Computed values

With DFT (r2SCAN), we obtain for Al2NbNi (P4/mmm) a formation energy per atom of -0.44 eV atom⁻¹.
With vdW-DF3-opt2, we obtain for Al2LaPt5 (I4/mmm) an atomic volume of 16.6 A^3/atom.
Calculations on Cu2InLaO4 (P-3m1) with vdW-DF-C09 yield an atomic volume of 16.1 A^3/atom.
With DFT (PBEsol), we obtain for Pb6Se7Sn (R-3m) a Voigt–Reuss–Hill shear modulus of 30.57 GPa, a VRH Young's modulus of 77.07 GPa, a C11 of 92.57 GPa, a C12 of 26.43 GPa, a C13 of 41.88 GPa and a C33 of 77.53 GPa.
With DFT (r2SCAN), we obtain for ClLi6O5P (F-43m) a formation energy per atom of -2.36 eV atom⁻¹.
With DFT (r2SCAN), we obtain for Ga2IrSc (Cmcm) (+3% uniaxial strain along [010]) a distance from gallium to the furthest atom in its first coordination sphere of 3.256 Å and a mean transverse strain ε_trans of -1.059 %.
With MACE-MPA-0 (machine-learned potential), we obtain for SiGe (P-4m2) (+1% uniaxial strain along [100]) a strain energy per atom of 0.801 meV/atom and a uniaxial stress (+ tensile, − compressive) of 1.169 GPa.
Calculations on Hg4SiGe3Te4 (P3m1) (-0.75% biaxial strain in the (0001) plane) with DFT (r2SCAN) yield a perpendicular strain ε⊥ along the (0001) normal of 1.064 %.